1. Rb4HCl3(1 1 0) surface (space group No. 123), 9.7 Å thick layer: HSE06@PBE electron affinity 0.80 eV
2. SnPdAg2(1 0 0) surface (space group No. 59), 9.4 Å thick layer: DFT-LDA work function 4.84 eV
3. ordered Sn0.5Si0.5C(11-20) surface (space group No. 156), 8.4 Å thick layer: GGA-PBE surface energy 1.56 J/m2
4. CrB-type CaSi (space group Cmcm), (001) surface, 7.8 Å film: optB88-vdW (remark: doubtful: it includes the strain energy of another functional's geometry) surface energy 0.98 J/m2
5. ordered GaSe0.75S0.25 (space group No. 8), two-dimensional crystal, number of layers: 4: PBEsol+D3 hole mass (harmonic mean over directions) 3.555 m_e
6. Cu3Ba2LuO6 (space group No. 123), neutral Lu_i defect, 48-site supercell, all Δμ = 0 relative to the elemental phases: SevenNet-l3i5 (machine-learned potential) defect formation energy -1.09 eV
7. ordered Ga0.4Al0.6P0.2Sb0.8(11-20) surface (space group No. 160), 8.5 Å thick layer: HSE electron affinity 3.86 eV
8. VTi5C6(0 1 0) surface (space group No. 12), 9.0 Å thick layer: r²SCAN (remark: doubtful: it includes the strain energy of another functional's geometry) surface energy 3.80 J/m2
9. ordered In0.75Ga0.25As (space group No. 215): PET-OMat-S (machine-learned potential) volume 28.1 Å³/atom
10. ordered Sc0.6Al0.2In0.2N (space group No. 63): revPBE (remark: doubtful: it includes the strain energy of another functional's geometry) energy of formation -1.07 eV/atom
11. In2PAs (space group P213), (001) surface, 7.4 Å film: GGA-PBE (remark: doubtful: the cells may differ in a second way, such as a distortion that only some of them made, so their differences needn't come from the stated change) ionization energy 5.26 eV
12. BiNa, slab cut parallel to the (110) plane, ~12 Å slab cut parallel to {100} of the cubic parent structure, with Li occupying the outermost Na sites: r²SCAN (remark: doubtful) density of states within about 0.2 eV of the Fermi level 0.597 states/eV per atom
13. GaSb(1 1 0) surface, 13.0 Å thick layer: HSE electron affinity 3.77 eV; vs observed: electron affinity = 4.06 eV (single crystal, (110) face, photoelectric threshold minus gap)
14. GaAlN2 (space group Pmc21), (010) surface, 5.5 Å film: HSE06@PBE ionization energy 6.58 eV
15. ZnHgCdTe3(1 0 0) surface (space group No. 44), 4.5 Å thick layer: RPBE (remark: doubtful: it includes the strain energy of another functional's geometry) surface energy 0.08 J/m2
16. rock-salt SrO (space group Fm-3m), (001) surface, 7.7 Å film: PBE+D4 calculated band gap 2.54 eV; vs observed: bulk SrO (Fm-3m): band gap = 6.0 eV
17. 4H-PbI2, two-dimensional crystal, 1-layer: PBE+D3(BJ) mean distance to the nearest neighbour 3.245 Å, height between the outermost atoms 3.812 Å, lattice constant a 4.550 Å
18. Mg6Cu16Si7-type Ni16Hf6Ge7, Sn_Ge defect (site 2 of 2), 1/7 substitution: GGA-PBEsol substitution energy 0.99 eV
19. CaSr2F6(11-20) surface (space group No. 164), 7.9 Å thick layer: PBE+D4 (remark: doubtful: it includes the strain energy of another functional's geometry) surface energy 0.60 J/m2
20. ordered SnS0.5Se0.5Te (space group No. 156), Bi_Te defect (site 2 of 2), x_Bi = 25%: PBE+D3(BJ) lattice constant a 3.944 Å, lattice constant c 12.37 Å, mean distance from the doped site to its 3 nearest neighbours 2.925 Å, change in volume per atom 1.740 %
21. beta-HgS, Te_S defect, 1/16 substitution: PET-MAD-S 1.6 (machine-learned potential) substitution energy 0.23 eV
22. CuFe(1 1 0) surface (space group No. 123), 7.0 Å thick layer: GGA-PBE surface energy 2.08 J/m2
23. WSSe, neutral V_W defect in a sheet, 36-site supercell, all Δμ = 0 relative to the elemental phases: GGA-PBE defect formation energy 5.72 eV
24. ordered Ge0.75Si0.25O2 (space group No. 12), neutral V_O defect (site 3 of 3), 36-site supercell, all Δμ = 0 relative to the elemental phases: GGA-PBE (remark: doubtful: it includes the strain energy of another functional's geometry) defect formation energy 3.98 eV
25. CrAuS2 (space group No. 166), neutral Cr_Au defect, 32-site supercell, all Δμ = 0 relative to the elemental phases: LAK (remark: doubtful: it includes the strain energy of another functional's geometry) defect formation energy 0.52 eV
26. Sn3HfO8 (space group No. 65), neutral Hf_Sn defect (site 2 of 2), 24-site supercell, all Δμ = 0 relative to the elemental phases: GGA-PBEsol (remark: doubtful: it includes the strain energy of another functional's geometry) defect formation energy -5.40 eV
27. ScTi2Ru3 (space group P-3m1): GGA-PBEsol volume 14.7 Å³/atom
28. Al3GaIn2N6 (space group No. 8), neutral V_N defect (next to 3 Al and 1 Ga), supercell size: 36 atoms: r²SCAN (remark: doubtful) net spin moment of the cell 0.930 μB
29. CuPt-ordered In0.5Ga0.5Sb: GGA-PBEsol (remark: doubtful) density of states within about 0.2 eV of the Fermi level 0.022 states/eV per atom
30. GeSi5(1 0 0) surface (space group No. 44), H-terminated 3.9 Å slab: LAK (remark: doubtful: it includes the strain energy of another functional's geometry) surface energy relative to the bulk and H2 molecules 0.060 J/m²
31. Al2InSb3(1 0 0) surface (space group No. 44), 4.4 Å thick layer: r²SCAN ionization energy 5.25 eV
32. GaAl2As3 (space group I-4m2), (100) surface, 6.0 Å film: r2SCAN+D3(BJ) ionization energy 5.50 eV